Relaxed structures from a DFT study of these cases:
- bis(cyclopentadienyl)cobalt adsorbed on a full inhibitor layer of (dimethylamino)trimethylsilane (bound by SiMe3(NMe2) → SiC5H14N* + ½ H2; 1.9 per nm²) on bare Ru(0001)
- the reaction CoCp2 → C10H9Co* + H* (by C-H scission; CoCp2 = bis(cyclopentadienyl)cobalt) at a full inhibitor layer of (dimethylamino)trimethylsilane (bound by SiMe3(NMe2) → SiC5H14N* + ½ H2; 1.9 per nm²) on bare Ru(0001)
- the reaction [C5H14NSi]* + CoCp2 → C5H5* + [C5H14NSi]Co(C5H5)* (CoCp2 = bis(cyclopentadienyl)cobalt) at a full inhibitor layer of (dimethylamino)trimethylsilane (bound by SiMe3(NMe2) → SiC5H14N* + ½ H2; 1.9 per nm²) on bare Ru(0001)
- bis(cyclopentadienyl)cobalt adsorbed on a full inhibitor layer of (dimethylamino)trimethylsilane (bound by SiMe3(NMe2) → SiC5H14N* + ½ H2; 1.9 per nm²), less one molecule per cell, on bare Ru(0001)
- the reaction CoCp2 → C10H9Co* + H* (by C-H scission; CoCp2 = bis(cyclopentadienyl)cobalt) at a full inhibitor layer of (dimethylamino)trimethylsilane (bound by SiMe3(NMe2) → SiC5H14N* + ½ H2; 1.9 per nm²), less one molecule per cell, on bare Ru(0001)

They can include metastable forms and reference structures, such as a clean host or a free molecule. Learned potentials proposed many of the starting structures, and made any amorphous part.

A slab (C15H42N3Ru100Si3), relaxed in r2SCAN+rVV10 with the first 50 atoms held:
163
Lattice="13.485 0 0 -6.7425 11.6784 0 0 0 25" pbc="T T F"
Ru 0 1.557 6
Ru 2.697 1.557 6
Ru 5.394 1.557 6
Ru 8.091 1.557 6
Ru 10.788 1.557 6
Ru -1.349 3.893 6
Ru 1.348 3.893 6
Ru 4.045 3.893 6
Ru 6.742 3.893 6
Ru 9.439 3.893 6
Ru -2.697 6.229 6
Ru 0 6.229 6
Ru 2.697 6.229 6
Ru 5.394 6.229 6
Ru 8.091 6.229 6
Ru -4.046 8.564 6
Ru -1.349 8.564 6
Ru 1.348 8.564 6
Ru 4.045 8.564 6
Ru 6.742 8.564 6
Ru -5.394 10.9 6
Ru -2.697 10.9 6
Ru 0 10.9 6
Ru 2.697 10.9 6
Ru 5.394 10.9 6
Ru 1.348 0.779 8.126
Ru 4.045 0.779 8.126
Ru 6.742 0.779 8.126
Ru 9.439 0.779 8.126
Ru 12.136 0.779 8.126
Ru 0 3.114 8.126
Ru 2.697 3.114 8.126
Ru 5.394 3.114 8.126
Ru 8.091 3.114 8.126
Ru 10.788 3.114 8.126
Ru -1.349 5.45 8.126
Ru 1.348 5.45 8.126
Ru 4.045 5.45 8.126
Ru 6.742 5.45 8.126
Ru 9.439 5.45 8.126
Ru -2.697 7.786 8.126
Ru 0 7.786 8.126
Ru 2.697 7.786 8.126
Ru 5.394 7.786 8.126
Ru 8.091 7.786 8.126
Ru -4.046 10.121 8.126
Ru -1.349 10.121 8.126
Ru 1.348 10.121 8.126
Ru 4.045 10.121 8.126
Ru 6.742 10.121 8.126
Ru 0.016 1.563 10.21
Ru 1.356 3.893 10.246
Ru 4.046 3.897 10.245
Ru -2.695 6.213 10.237
Ru 2.699 6.235 10.249
Ru -4.064 8.567 10.243
Ru -1.34 8.562 10.247
Ru 6.731 8.569 10.226
Ru -2.684 10.892 10.245
Ru 0.014 10.896 10.246
Ru 2.703 1.557 10.252
Ru 5.396 1.558 10.252
Ru 8.091 1.564 10.258
Ru 10.799 1.568 10.252
Ru -1.352 3.886 10.262
Ru 6.748 3.891 10.259
Ru 9.45 3.883 10.272
Ru 0 6.222 10.257
Ru 5.396 6.229 10.255
Ru 8.079 6.234 10.255
Ru 1.353 8.57 10.286
Ru 4.034 8.561 10.264
Ru -5.4 10.895 10.262
Ru 2.683 10.882 10.271
Ru 5.405 10.905 10.251
Ru 1.352 0.771 12.288
Ru 4.025 0.795 12.292
Ru 6.734 0.818 12.289
Ru 9.46 0.77 12.286
Ru 12.137 0.756 12.307
Ru 0.035 3.111 12.281
Ru 2.705 3.119 12.301
Ru 5.395 3.108 12.304
Ru 8.057 3.106 12.299
Ru -1.314 5.422 12.281
Ru 1.362 5.432 12.297
Ru 4.026 5.442 12.299
Ru 6.709 5.417 12.311
Ru 9.42 5.467 12.308
Ru 0.012 7.748 12.316
Ru -2.718 7.76 12.271
Ru 2.708 7.755 12.307
Ru 5.393 7.783 12.309
Ru -1.394 10.13 12.311
Ru 4.086 10.119 12.312
Ru 6.772 10.099 12.296
Ru -4.052 10.172 12.302
Ru 10.818 3.117 12.413
Ru 8.119 7.777 12.359
Ru 1.289 10.125 12.431
C 11.029 0.213 14.025
C 9.243 7.124 14.052
H 9.922 0.467 14.154
H 9.365 6 14.232
H -3.194 7.528 14.238
H 0.044 7.09 14.335
C -2.033 10.238 14.337
H 5.307 7.559 14.375
H 4.385 10.857 14.428
H 6.462 5.28 14.571
H -2.977 9.722 14.572
H -2.149 11.266 14.715
H 0.564 2.23 14.773
N 10.917 3.031 14.767
N 0.919 10.174 14.828
H 6.782 0.429 14.864
H 8.908 2.351 14.934
H 9.107 4.09 14.946
H -0.768 4.153 14.934
H -2.258 5.102 14.95
H 8.521 0.401 15.136
H 2.143 8.467 15.071
H -5.493 10.01 15.141
C -0.438 7.569 15.216
Si 11.687 1.456 15.257
C 9.545 3.156 15.304
C -1.795 4.173 15.298
Si -0.668 9.419 15.277
C 0.854 11.554 15.348
H -1.396 7.064 15.352
C 5.611 7.756 15.444
H 2.954 10.006 15.366
H 0.49 0.648 15.52
C 0.035 1.644 15.531
H 5.789 8.826 15.537
C 2.022 9.461 15.506
C 6.531 5.569 15.653
Si 8.374 7.601 15.685
N 6.753 6.982 15.826
H 4.726 7.472 16.029
C -5.178 9.435 16.017
H 7.336 4.981 16.095
H 5.58 5.26 16.099
H 0.205 7.284 16.057
H -4.205 9.816 16.336
H 9.542 3.155 16.402
H -1.797 4.18 16.399
H 0.698 11.568 16.435
H 0.222 2.09 16.514
H 1.843 9.371 16.587
H 7.603 9.617 16.835
H 9.958 0.764 16.978
C 11.027 0.979 16.956
H 9.318 5.688 17.002
H -3.069 7.059 17.002
C 9.361 6.778 17.054
C -0.974 9.742 17.114
H 11.551 0.068 17.268
H -1.282 10.769 17.317
H -1.802 9.095 17.422
H 11.24 1.74 17.711
H -0.128 9.502 17.763
H 8.979 7.081 18.032

A slab (C25CoH52N3Ru100Si3, net moment 0.6 μB), relaxed in r2SCAN+rVV10 with the first 50 atoms held:
184
Lattice="13.485 0 0 -6.7425 11.6784 0 0 0 27.5" pbc="T T F"
Ru 0 1.557 6
Ru 2.697 1.557 6
Ru 5.394 1.557 6
Ru 8.091 1.557 6
Ru 10.788 1.557 6
Ru -1.349 3.893 6
Ru 1.348 3.893 6
Ru 4.045 3.893 6
Ru 6.742 3.893 6
Ru 9.439 3.893 6
Ru -2.697 6.229 6
Ru 0 6.229 6
Ru 2.697 6.229 6
Ru 5.394 6.229 6
Ru 8.091 6.229 6
Ru -4.046 8.564 6
Ru -1.349 8.564 6
Ru 1.348 8.564 6
Ru 4.045 8.564 6
Ru 6.742 8.564 6
Ru -5.394 10.9 6
Ru -2.697 10.9 6
Ru 0 10.9 6
Ru 2.697 10.9 6
Ru 5.394 10.9 6
Ru 1.348 0.779 8.126
Ru 4.045 0.779 8.126
Ru 6.742 0.779 8.126
Ru 9.439 0.779 8.126
Ru 12.136 0.779 8.126
Ru 0 3.114 8.126
Ru 2.697 3.114 8.126
Ru 5.394 3.114 8.126
Ru 8.091 3.114 8.126
Ru 10.788 3.114 8.126
Ru -1.349 5.45 8.126
Ru 1.348 5.45 8.126
Ru 4.045 5.45 8.126
Ru 6.742 5.45 8.126
Ru 9.439 5.45 8.126
Ru -2.697 7.786 8.126
Ru 0 7.786 8.126
Ru 2.697 7.786 8.126
Ru 5.394 7.786 8.126
Ru 8.091 7.786 8.126
Ru -4.046 10.121 8.126
Ru -1.349 10.121 8.126
Ru 1.348 10.121 8.126
Ru 4.045 10.121 8.126
Ru 6.742 10.121 8.126
Ru 0.009 1.57 10.209
Ru 5.393 1.553 10.245
Ru 8.089 1.564 10.247
Ru 1.343 3.893 10.228
Ru 4.037 3.894 10.241
Ru -2.693 6.215 10.24
Ru 2.704 6.225 10.245
Ru -4.056 8.566 10.239
Ru -1.335 8.564 10.247
Ru 6.734 8.568 10.229
Ru 5.394 10.911 10.243
Ru 2.702 1.569 10.262
Ru 10.793 1.559 10.253
Ru -1.354 3.883 10.259
Ru 6.755 3.895 10.267
Ru 9.451 3.886 10.274
Ru 0 6.219 10.255
Ru 5.395 6.229 10.255
Ru 8.081 6.238 10.258
Ru 1.348 8.563 10.264
Ru 4.039 8.57 10.262
Ru -5.396 10.895 10.255
Ru -2.68 10.894 10.259
Ru 0.01 10.889 10.255
Ru 2.688 10.885 10.267
Ru 12.151 0.75 12.317
Ru 1.34 0.75 12.275
Ru 4.012 0.775 12.323
Ru 6.77 0.79 12.279
Ru 9.392 0.792 12.258
Ru 0.012 3.092 12.302
Ru 5.428 3.099 12.304
Ru 8.092 3.097 12.294
Ru -1.328 5.424 12.279
Ru 1.365 5.456 12.312
Ru 4.035 5.491 12.289
Ru 6.73 5.455 12.31
Ru 9.431 5.465 12.305
Ru 0.017 7.729 12.3
Ru 2.716 7.741 12.293
Ru -2.705 7.766 12.276
Ru 5.398 7.777 12.303
Ru -1.369 10.118 12.328
Ru 4.084 10.138 12.312
Ru 6.759 10.11 12.292
Ru -4.065 10.165 12.286
Ru 2.755 3.095 12.446
Ru 10.812 3.068 12.406
Ru 8.138 7.791 12.363
Ru 1.336 10.091 12.414
H 1.364 3.891 13.372
C 9.32 7.212 14.059
C 3.755 2.472 14.151
H -3.086 7.568 14.207
C 4.958 11.568 14.214
H 9.389 6.095 14.271
H 4.031 10.966 14.329
H 5.488 3.934 14.382
H 0.065 6.952 14.397
C -1.703 10.184 14.427
H 6.886 5.571 14.462
H 5.412 7.806 14.539
H 5.787 10.97 14.631
N 10.825 2.912 14.749
C 4.979 3.039 14.741
H -2.676 9.76 14.701
H 8.956 3.878 14.797
N 1.232 9.93 14.759
H -1.72 11.228 14.762
H 9.034 0.069 14.884
H 8.855 2.129 14.918
H 0.531 2.196 14.948
H -0.941 4.147 14.899
H 2.25 8.079 14.858
H 7.284 0.237 14.987
H -2.483 4.999 14.959
H 2.439 0.935 15.113
H 3.284 9.483 15.099
H -5.353 10.199 15.068
C 3.356 1.503 15.152
C 9.432 2.997 15.238
Si 11.664 1.385 15.324
C -1.958 4.098 15.288
C -0.322 7.446 15.309
C 2.3 9.072 15.317
Si -0.376 9.313 15.335
C 1.389 11.293 15.293
H -1.324 7.041 15.472
C 6.812 5.767 15.573
H 3.284 5.94 15.563
C 5.744 7.909 15.603
H 1.129 4.397 15.741
Si 8.544 7.81 15.686
C -0.068 1.799 15.769
H 5.889 8.973 15.788
C 5.372 2.315 15.91
H 5.844 5.376 15.88
N 6.94 7.16 15.884
H 7.6 5.174 16.045
C -5.022 9.656 15.96
H 0.41 0.879 16.122
H 0.319 7.096 16.126
C 4.343 1.374 16.181
Co 3.628 3.259 16.248
H 4.909 7.553 16.219
H 9.398 3.078 16.334
H -4.047 10.053 16.253
H -1.938 4.091 16.389
C 3.083 5.241 16.366
H 2.202 8.97 16.409
H 1.459 11.285 16.388
H 6.258 2.494 16.504
C 1.934 4.418 16.458
H -0.063 2.513 16.591
H 7.767 9.858 16.781
H 4.298 0.69 17.016
H 9.847 0.747 17.007
C 10.908 0.983 17.007
H 9.597 5.972 17.029
H -2.883 7.414 17.036
C -3.917 7.064 17.075
C -0.504 9.727 17.177
H 11.439 0.113 17.406
H -0.595 10.799 17.36
C 3.949 4.917 17.462
C 2.107 3.558 17.587
H -1.416 9.257 17.56
H 11.067 1.808 17.71
H 4.907 5.365 17.675
H 0.326 9.347 17.779
H 1.436 2.781 17.911
H 9.155 7.346 18.047
C 3.337 3.892 18.222
H 3.756 3.407 19.09

A slab (C25CoH52N3Ru100Si3, net moment 0.4 μB), relaxed in r2SCAN+rVV10 with the first 50 atoms held:
184
Lattice="13.485 0 0 -6.7425 11.6784 0 0 0 27.5" pbc="T T F"
Ru 0 1.557 6
Ru 2.697 1.557 6
Ru 5.394 1.557 6
Ru 8.091 1.557 6
Ru 10.788 1.557 6
Ru -1.349 3.893 6
Ru 1.348 3.893 6
Ru 4.045 3.893 6
Ru 6.742 3.893 6
Ru 9.439 3.893 6
Ru -2.697 6.229 6
Ru 0 6.229 6
Ru 2.697 6.229 6
Ru 5.394 6.229 6
Ru 8.091 6.229 6
Ru -4.046 8.564 6
Ru -1.349 8.564 6
Ru 1.348 8.564 6
Ru 4.045 8.564 6
Ru 6.742 8.564 6
Ru -5.394 10.9 6
Ru -2.697 10.9 6
Ru 0 10.9 6
Ru 2.697 10.9 6
Ru 5.394 10.9 6
Ru 1.348 0.779 8.126
Ru 4.045 0.779 8.126
Ru 6.742 0.779 8.126
Ru 9.439 0.779 8.126
Ru 12.136 0.779 8.126
Ru 0 3.114 8.126
Ru 2.697 3.114 8.126
Ru 5.394 3.114 8.126
Ru 8.091 3.114 8.126
Ru 10.788 3.114 8.126
Ru -1.349 5.45 8.126
Ru 1.348 5.45 8.126
Ru 4.045 5.45 8.126
Ru 6.742 5.45 8.126
Ru 9.439 5.45 8.126
Ru -2.697 7.786 8.126
Ru 0 7.786 8.126
Ru 2.697 7.786 8.126
Ru 5.394 7.786 8.126
Ru 8.091 7.786 8.126
Ru -4.046 10.121 8.126
Ru -1.349 10.121 8.126
Ru 1.348 10.121 8.126
Ru 4.045 10.121 8.126
Ru 6.742 10.121 8.126
Ru 0.011 1.566 10.211
Ru 8.088 1.567 10.247
Ru 10.799 1.566 10.248
Ru 1.343 3.891 10.223
Ru 4.036 3.892 10.241
Ru -2.694 6.213 10.234
Ru 2.701 6.227 10.247
Ru 5.401 6.226 10.249
Ru -4.059 8.566 10.24
Ru -1.334 8.563 10.249
Ru 6.736 8.567 10.226
Ru 0.014 10.895 10.246
Ru 5.403 10.901 10.248
Ru 2.701 1.564 10.261
Ru 5.393 1.553 10.256
Ru -1.355 3.882 10.263
Ru 6.756 3.891 10.268
Ru 9.452 3.88 10.277
Ru -0.001 6.221 10.253
Ru 8.082 6.235 10.255
Ru 1.351 8.573 10.275
Ru 4.04 8.562 10.252
Ru -5.398 10.892 10.262
Ru -2.68 10.891 10.259
Ru 2.684 10.879 10.261
Ru 1.316 0.758 12.28
Ru 4.021 0.766 12.314
Ru 6.755 0.798 12.284
Ru 9.447 0.762 12.272
Ru 12.124 0.754 12.314
Ru 0.037 3.106 12.281
Ru 5.426 3.114 12.315
Ru 8.08 3.101 12.297
Ru -1.308 5.417 12.278
Ru 1.342 5.418 12.311
Ru 6.727 5.443 12.301
Ru 4.05 5.478 12.305
Ru 9.43 5.462 12.309
Ru 0.009 7.748 12.302
Ru -2.706 7.753 12.268
Ru 2.716 7.773 12.322
Ru 5.414 7.782 12.303
Ru -1.383 10.119 12.321
Ru 4.079 10.107 12.307
Ru 6.776 10.1 12.296
Ru -4.063 10.168 12.295
Ru 2.72 3.086 12.388
Ru 10.823 3.108 12.411
Ru 8.13 7.782 12.375
Ru 1.296 10.112 12.425
H 2.675 6.228 13.386
C 10.92 0.157 13.977
H 9.795 0.371 14.092
C 9.318 7.175 14.057
C 3.627 2.553 14.167
H -3.085 7.526 14.197
H 9.399 6.055 14.258
H 4.288 10.778 14.339
H 5.299 4.068 14.416
H 0.194 7.103 14.384
C -1.956 10.159 14.366
H 5.409 7.708 14.566
H -2.9 9.642 14.571
H 6.718 5.484 14.669
H -2.084 11.18 14.747
H 6.716 0.384 14.823
N 10.872 2.967 14.792
C 4.807 3.169 14.782
H 8.823 2.415 14.91
H 9.134 4.139 14.933
N 0.949 10.181 14.876
H 0.433 2.05 15.041
H -0.759 3.97 14.959
H -2.179 5.012 15.011
H 8.445 0.464 15.134
H 2.332 0.979 15.109
H 1.214 4.843 15.144
H 2.263 8.551 15.142
H 0.207 0.322 15.178
C 3.217 1.592 15.175
H -5.186 10.153 15.155
Si 11.518 1.338 15.273
C 9.501 3.178 15.299
C -1.776 4.049 15.341
C -0.324 7.528 15.267
Si -0.602 9.369 15.326
C 0.806 11.571 15.345
H -1.267 6.987 15.361
H 2.971 10.129 15.493
C -0.135 1.285 15.574
H 3.504 6.107 15.609
C 5.792 7.957 15.586
H 6.018 9.024 15.584
C 2.069 9.529 15.586
Si 8.571 7.736 15.717
C 6.73 5.762 15.754
N 6.946 7.172 15.941
C 5.149 2.516 16.008
C 1.805 4.744 16.046
C -4.925 9.575 16.047
H 0.306 7.249 16.12
Co 3.35 3.393 16.181
H 7.516 5.173 16.233
H 5.768 5.454 16.169
C 4.148 1.54 16.258
C 3.034 5.41 16.289
H 4.961 7.77 16.281
H 9.472 3.175 16.398
H -1.767 4.037 16.443
H -3.955 9.925 16.406
H 0.622 11.62 16.428
H 0.104 1.318 16.641
H 5.989 2.757 16.646
H 1.859 9.411 16.659
H 7.822 9.78 16.828
H 9.696 0.801 16.975
C 10.78 0.915 16.958
H 9.541 5.802 16.987
H -2.84 7.164 16.976
H 4.078 0.892 17.12
C 1.581 3.843 17.126
C -3.895 6.892 17.053
H 0.745 3.173 17.224
C -0.912 9.688 17.168
H 4.474 11.643 17.285
H -1.19 10.722 17.379
C 3.557 4.94 17.537
H -1.757 9.063 17.475
H 11.054 1.665 17.707
H -0.073 9.421 17.816
H 4.49 5.241 17.989
H 9.239 7.184 18.047
C 2.655 3.977 18.055
H 2.781 3.411 18.966

A slab (C15H42N3Ru100Si3), relaxed in r2SCAN+rVV10 with the first 50 atoms held:
163
Lattice="13.485 0 0 -6.7425 11.6784 0 0 0 25" pbc="T T F"
Ru 0 1.557 6
Ru 2.697 1.557 6
Ru 5.394 1.557 6
Ru 8.091 1.557 6
Ru 10.788 1.557 6
Ru -1.349 3.893 6
Ru 1.348 3.893 6
Ru 4.045 3.893 6
Ru 6.742 3.893 6
Ru 9.439 3.893 6
Ru -2.697 6.229 6
Ru 0 6.229 6
Ru 2.697 6.229 6
Ru 5.394 6.229 6
Ru 8.091 6.229 6
Ru -4.046 8.564 6
Ru -1.349 8.564 6
Ru 1.348 8.564 6
Ru 4.045 8.564 6
Ru 6.742 8.564 6
Ru -5.394 10.9 6
Ru -2.697 10.9 6
Ru 0 10.9 6
Ru 2.697 10.9 6
Ru 5.394 10.9 6
Ru 1.348 0.779 8.126
Ru 4.045 0.779 8.126
Ru 6.742 0.779 8.126
Ru 9.439 0.779 8.126
Ru 12.136 0.779 8.126
Ru 0 3.114 8.126
Ru 2.697 3.114 8.126
Ru 5.394 3.114 8.126
Ru 8.091 3.114 8.126
Ru 10.788 3.114 8.126
Ru -1.349 5.45 8.126
Ru 1.348 5.45 8.126
Ru 4.045 5.45 8.126
Ru 6.742 5.45 8.126
Ru 9.439 5.45 8.126
Ru -2.697 7.786 8.126
Ru 0 7.786 8.126
Ru 2.697 7.786 8.126
Ru 5.394 7.786 8.126
Ru 8.091 7.786 8.126
Ru -4.046 10.121 8.126
Ru -1.349 10.121 8.126
Ru 1.348 10.121 8.126
Ru 4.045 10.121 8.126
Ru 6.742 10.121 8.126
Ru 0.016 1.564 10.211
Ru 1.355 3.893 10.247
Ru 4.046 3.897 10.246
Ru -2.694 6.214 10.237
Ru 2.698 6.234 10.249
Ru -4.063 8.565 10.242
Ru -1.34 8.562 10.246
Ru 6.731 8.57 10.227
Ru -2.683 10.891 10.246
Ru 0.013 10.895 10.246
Ru 2.704 1.557 10.252
Ru 5.395 1.558 10.254
Ru 8.091 1.565 10.257
Ru 10.8 1.568 10.253
Ru -1.351 3.886 10.262
Ru 6.748 3.891 10.26
Ru 9.45 3.883 10.271
Ru 0 6.221 10.257
Ru 5.395 6.228 10.255
Ru 8.078 6.236 10.253
Ru 1.352 8.571 10.284
Ru 4.035 8.562 10.263
Ru -5.4 10.896 10.261
Ru 2.683 10.882 10.271
Ru 5.404 10.905 10.253
Ru 1.35 0.775 12.287
Ru 4.024 0.792 12.294
Ru 6.735 0.818 12.289
Ru 9.459 0.769 12.286
Ru 12.137 0.756 12.311
Ru 0.034 3.111 12.281
Ru 2.703 3.119 12.303
Ru 5.395 3.11 12.305
Ru 8.058 3.107 12.298
Ru -1.312 5.425 12.283
Ru 1.36 5.434 12.298
Ru 4.027 5.44 12.298
Ru 6.71 5.415 12.309
Ru 9.42 5.466 12.304
Ru 0.013 7.748 12.312
Ru -2.719 7.758 12.273
Ru 2.704 7.755 12.306
Ru 5.393 7.782 12.312
Ru -1.393 10.129 12.311
Ru 4.084 10.117 12.312
Ru 6.772 10.102 12.296
Ru -4.049 10.173 12.302
Ru 10.817 3.118 12.412
Ru 8.12 7.778 12.357
Ru 1.285 10.124 12.43
C 11.018 0.219 14.026
C 9.247 7.132 14.051
H 9.909 0.467 14.152
H 9.365 6.011 14.238
H -3.186 7.533 14.236
C -2.056 10.249 14.327
H 0.036 7.122 14.388
H 5.309 7.503 14.352
H 4.375 10.861 14.426
H 6.484 5.247 14.618
H -2.999 9.726 14.555
H -2.183 11.277 14.702
H 6.741 0.449 14.834
H 0.561 2.147 14.776
N 10.909 3.042 14.764
N 0.891 10.2 14.833
H 8.896 2.379 14.932
H -0.764 4.143 14.928
H 9.107 4.116 14.933
H -2.242 5.111 14.943
H 8.48 0.439 15.102
H 2.12 8.502 15.109
H -5.525 10.016 15.124
Si 11.661 1.462 15.266
C 9.538 3.182 15.297
C -1.792 4.178 15.292
C -0.457 7.596 15.262
Si -0.695 9.446 15.289
C 0.819 11.589 15.327
H -1.414 7.086 15.388
C 5.617 7.747 15.414
H 2.927 10.048 15.374
H 5.792 8.82 15.465
C 1.996 9.503 15.525
H 0.432 0.624 15.632
C 0.005 1.631 15.564
C 6.544 5.57 15.688
Si 8.376 7.616 15.681
N 6.759 6.99 15.823
H 4.73 7.484 16.006
C -5.194 9.451 16.001
H 5.591 5.273 16.138
H 0.175 7.326 16.115
H 7.347 5.001 16.158
H -4.225 9.851 16.307
H 9.533 3.187 16.396
H -1.793 4.187 16.393
H 0.664 11.623 16.413
H 0.188 2.137 16.518
H 1.817 9.434 16.608
H 7.591 9.63 16.824
H 9.897 0.796 16.96
C 10.967 1.008 16.958
H 9.386 5.721 16.981
H -3.077 7.148 17.034
C 9.368 6.81 17.057
C -1.013 9.804 17.118
H 11.48 0.105 17.302
H -1.323 10.835 17.299
H -1.841 9.163 17.434
H 11.16 1.787 17.703
H -0.17 9.578 17.776
H 8.951 7.073 18.032

A slab (C25CoH52N3Ru100Si3, net moment 1.9 μB), relaxed in r2SCAN+rVV10 with the first 50 atoms held:
184
Lattice="13.485 0 0 -6.7425 11.6784 0 0 0 27.5" pbc="T T F"
Ru 0 1.557 6
Ru 2.697 1.557 6
Ru 5.394 1.557 6
Ru 8.091 1.557 6
Ru 10.788 1.557 6
Ru -1.349 3.893 6
Ru 1.348 3.893 6
Ru 4.045 3.893 6
Ru 6.742 3.893 6
Ru 9.439 3.893 6
Ru -2.697 6.229 6
Ru 0 6.229 6
Ru 2.697 6.229 6
Ru 5.394 6.229 6
Ru 8.091 6.229 6
Ru -4.046 8.564 6
Ru -1.349 8.564 6
Ru 1.348 8.564 6
Ru 4.045 8.564 6
Ru 6.742 8.564 6
Ru -5.394 10.9 6
Ru -2.697 10.9 6
Ru 0 10.9 6
Ru 2.697 10.9 6
Ru 5.394 10.9 6
Ru 1.348 0.779 8.126
Ru 4.045 0.779 8.126
Ru 6.742 0.779 8.126
Ru 9.439 0.779 8.126
Ru 12.136 0.779 8.126
Ru 0 3.114 8.126
Ru 2.697 3.114 8.126
Ru 5.394 3.114 8.126
Ru 8.091 3.114 8.126
Ru 10.788 3.114 8.126
Ru -1.349 5.45 8.126
Ru 1.348 5.45 8.126
Ru 4.045 5.45 8.126
Ru 6.742 5.45 8.126
Ru 9.439 5.45 8.126
Ru -2.697 7.786 8.126
Ru 0 7.786 8.126
Ru 2.697 7.786 8.126
Ru 5.394 7.786 8.126
Ru 8.091 7.786 8.126
Ru -4.046 10.121 8.126
Ru -1.349 10.121 8.126
Ru 1.348 10.121 8.126
Ru 4.045 10.121 8.126
Ru 6.742 10.121 8.126
Ru 5.391 1.556 10.245
Ru 10.785 1.561 10.248
Ru -2.683 6.221 10.244
Ru -0.001 6.225 10.246
Ru 8.082 6.217 10.219
Ru -1.348 8.565 10.247
Ru 1.35 8.565 10.241
Ru 4.036 8.567 10.24
Ru -2.681 10.887 10.221
Ru 2.689 10.902 10.249
Ru 5.402 10.916 10.225
Ru 0.005 1.57 10.279
Ru 2.69 1.555 10.264
Ru 8.09 1.562 10.255
Ru -1.341 3.893 10.255
Ru 1.345 3.884 10.259
Ru 4.046 3.898 10.258
Ru 6.746 3.892 10.254
Ru 9.437 3.88 10.266
Ru 2.696 6.232 10.254
Ru 5.391 6.219 10.262
Ru -4.051 8.557 10.25
Ru 6.739 8.562 10.258
Ru -5.399 10.905 10.259
Ru -0.008 10.892 10.255
Ru 4.059 0.757 12.308
Ru 6.753 0.761 12.275
Ru 9.421 0.786 12.288
Ru 12.103 0.795 12.294
Ru 2.727 3.13 12.301
Ru 5.367 3.133 12.277
Ru 10.793 3.095 12.284
Ru 4.042 5.43 12.293
Ru 6.772 5.438 12.349
Ru -1.357 5.483 12.28
Ru 1.375 5.472 12.28
Ru 9.46 5.45 12.305
Ru 8.104 7.748 12.293
Ru -2.673 7.763 12.28
Ru -0.003 7.795 12.306
Ru 2.677 7.761 12.29
Ru 5.363 7.774 12.322
Ru -4.029 10.112 12.291
Ru 1.315 10.135 12.288
Ru 4 10.144 12.32
Ru 6.719 10.078 12.328
Ru 1.33 0.791 12.377
Ru 8.063 3.076 12.396
Ru -0.013 3.16 12.405
Ru -1.356 10.102 12.393
C 8.092 5.96 14.013
C -2.596 10.749 14.001
H 9.238 5.703 14.125
H -3.695 10.387 14.129
H 4.091 0.198 14.218
C 5.221 10.582 14.312
H 8.087 7 14.427
C 6.31 9.615 14.414
C 1.269 0.795 14.537
H 0.476 8.186 14.533
C 3.939 9.928 14.459
H 6.54 1.294 14.612
H 5.598 2.81 14.601
H 3.219 3.69 14.586
H 6.117 7.344 14.615
H 5.338 11.632 14.575
N -0.039 3.447 14.717
H -2.118 3.674 14.668
H 1.111 5.239 14.699
H -0.653 5.465 14.705
H 3.468 7.723 14.679
C 5.644 8.32 14.7
N 7.712 3.049 14.753
C 4.218 8.522 14.77
H 0.415 0.211 14.884
H 2.146 0.259 14.912
H 8.873 1.302 14.902
H 7.233 9.872 14.923
H 3.092 10.448 14.883
H 11.908 2.021 15.02
C 6.474 2.309 15.035
H 1.008 10.731 14.961
C 0.166 4.851 15.104
H -3.051 7.776 15.127
C -1.372 3.074 15.213
H 9.743 2.796 15.263
Si 7.572 4.768 15.35
H 5.096 5.149 15.284
C 8.799 2.282 15.391
Si 1.224 2.371 15.45
C 2.839 3.293 15.541
H -0.75 7.472 15.614
C 0.053 8.204 15.571
Si -2.057 9.997 15.675
H 3.593 2.598 15.923
N -0.418 9.509 15.949
C -3.134 8.494 15.952
H -4.186 8.792 16.017
C 0.642 10.49 15.98
H 6.308 2.21 16.12
C 5.872 5.092 16.051
H 2.779 4.137 16.235
H 0.181 4.968 16.2
H 0.869 7.881 16.235
H -1.476 3.279 16.288
H 0.297 11.419 16.437
H 8.606 2.131 16.463
H 9.816 4.853 16.473
H 5.918 6.056 16.58
Co 4.942 8.178 16.626
H 1.49 10.114 16.566
H 4.802 0.578 16.758
H 5.576 4.35 16.796
C 8.774 4.974 16.778
H -2.864 7.987 16.882
C -2.439 11.306 16.964
H -3.514 11.505 16.974
C 0.728 2.086 17.247
H 8.665 5.996 17.154
H -0.154 1.448 17.348
H 4.228 10.933 17.398
H 6.839 10.309 17.468
H 8.58 4.292 17.611
H 1.553 1.577 17.755
H 0.54 3.012 17.798
C 6.029 9.693 17.833
C 4.652 10.023 17.796
H -2.142 10.978 17.963
C 3.92 8.926 18.328
C 6.157 8.393 18.387
H 7.086 7.866 18.55
H 2.848 8.881 18.454
C 4.853 7.912 18.706
H 4.618 6.975 19.189
